unsupported (100) thin film of brookite-phase TiO2 with 10 cation layers, indexed on a 9.2 × 5.4 × 5.1 Å cell, bare; r²SCAN+rVV10 (remark: not checked against measurements; these methods wrongly put other TiO2 phases below rutile); relative energy with respect to the bulk rutile phase (P42/mnm) 223.4 meV per cation; E_bulk(parent crystal) − E_bulk(rutile, P42/mnm) -15.8 meV per cation
free-standing β-Ga2O3 (100) slab (C2/m phase) with 6 cation layers, indexed on a 12.2 × 3.0 × 5.8 Å cell, 2×1 cell, with 1 × (O replaced by 2 Cl) on each face per 35 Å² cell; one-shot HSE06 on r²SCAN+rVV10 orbitals and geometries (remark: not checked against measurements); surface formation energy (mean of both faces, relative to the crystal and free HCl and H2O at 0 K) 0.36 J m⁻²; energy relative to the bulk β (C2/m) phase and free HCl and H2O at 0 K 65.9 meV per cation; reaction energy relative to the bare film per O replaced by 2 Cl, consuming HCl and releasing H2O (negative if favorable) -0.396 eV; Δ(E_vac − E_VBM) relative to the bare film (bulk VBM, mean of the two faces) 1.86 eV